Simulation summary

r²SCAN+rVV10 run on polar orthorhombic (Pca21) Hf0.75Zr0.25O2 with Si on 3.12% of the cation sites, stress-free, one quasi-random Hf23Zr8SiO64 cell finished: effective coordination of Si atoms = 5.3, average bond distance of Si to its bonded neighbors = 1.816 angstrom, effective coordination of Hf atoms = 6.6, average bond distance of Hf to its bonded neighbors = 2.124 angstrom, effective coordination of Zr atoms = 6.7, average bond distance of Zr to its bonded neighbors = 2.142 angstrom